Computed values

| crystal | space group | case | method | result | experiment |
|---|---|---|---|---|---|
| KTh₂Te₂Se | No. 164 | - | r2SCAN meta-GGA | rigidity modulus 20 GPa; Young's modulus of elasticity 52 GPa | - |
| alpha-B | R-3m | - | r2SCAN meta-GGA | rigidity modulus 210 GPa; Young's modulus of elasticity 476 GPa | B (phase not stated): shear modulus = 201 GPa (ceramic, ultrasonic velocity), Young's modulus = 400 GPa (fiber, tensile) |
| WFePt₂ | No. 59 | - | r2SCAN meta-GGA | rigidity modulus 130 GPa; Young's modulus of elasticity 336 GPa | - |
| ScZr2Pd2 | I4/mmm | - | r2SCAN meta-GGA | rigidity modulus 43 GPa | - |
| Ag₂SiTe₃ | No. 9 | - | r2SCAN meta-GGA | rigidity modulus 14 GPa; Young's modulus of elasticity 38 GPa | - |
| Sc₂NiAl₈ | No. 123 | - | r2SCAN meta-GGA | rigidity modulus 78 GPa; Young's modulus of elasticity 186 GPa | - |
| Ni₉Be₃Si₄ | No. 221 | - | r2SCAN meta-GGA | rigidity modulus 58 GPa; Young's modulus of elasticity 160 GPa | - |
| Y₃CBi | No. 65 | - | r2SCAN meta-GGA | rigidity modulus 46 GPa; Young's modulus of elasticity 113 GPa | - |
| ZrAlSi | Cmcm | - | r2SCAN meta-GGA | rigidity modulus 75 GPa; Young's modulus of elasticity 185 GPa | - |
| beta-tellurium dioxide | - | - | r2SCAN meta-GGA | rigidity modulus 17 GPa; Young's modulus of elasticity 42 GPa | TeO2 (P41212): Young's modulus = 45 GPa; TeO2 (paratellurite, P41212): shear modulus = 20.4 GPa (298 K, isotropic average) |
| Co₂Pt₉ | No. 12 | - | r2SCAN meta-GGA | rigidity modulus 91 GPa; Young's modulus of elasticity 242 GPa | - |
| ScRhTe | F-43m | - | r2SCAN meta-GGA | rigidity modulus 52 GPa; Young's modulus of elasticity 137 GPa | - |
| CuMn2AlO6 | Ibca | - | r2SCAN+U | rigidity modulus 91 GPa; Young's modulus of elasticity 237 GPa | - |
| Sc₂Hf₂N₃ | No. 166 | - | r2SCAN meta-GGA | rigidity modulus 142 GPa; Young's modulus of elasticity 344 GPa | - |
| CsSn₇Se₈S₆ | No. 147 | - | r2SCAN+rVV10 | rigidity modulus 8 GPa; Young's modulus of elasticity 21 GPa | - |
| Sc₉B₆N₄H₄ | No. 156 | - | r2SCAN meta-GGA | rigidity modulus 137 GPa; Young's modulus of elasticity 316 GPa | - |
| La₂NS | No. 194 | - | r2SCAN meta-GGA | rigidity modulus 49 GPa; Young's modulus of elasticity 127 GPa | - |
| Fe₂Co₃Al | No. 129 | - | r2SCAN meta-GGA | rigidity modulus 123 GPa; Young's modulus of elasticity 307 GPa | - |
| Pt₃Ga₂Si₄ | No. 59 | - | r2SCAN meta-GGA | rigidity modulus 32 GPa; Young's modulus of elasticity 89 GPa | - |
| K₃Co₁₂Sn₂As₃₄ | No. 12 | - | r2SCAN meta-GGA | rigidity modulus 91 GPa; Young's modulus of elasticity 217 GPa | - |
| InAl₃P₄ | No. 186 | - | r2SCAN meta-GGA | rigidity modulus 45 GPa; Young's modulus of elasticity 115 GPa | - |
| K₃Ca₁₂Bi₄Se₃Br₉ | No. 155 | - | r2SCAN meta-GGA | rigidity modulus 16 GPa; Young's modulus of elasticity 41 GPa | - |
| VRu3Ir3 | P63/m | - | r2SCAN meta-GGA | rigidity modulus 204 GPa; Young's modulus of elasticity 511 GPa | - |
| NbIr₃Zn₂ | No. 166 | spin-paired calculation | r2SCAN meta-GGA | rigidity modulus 136 GPa; Young's modulus of elasticity 339 GPa | - |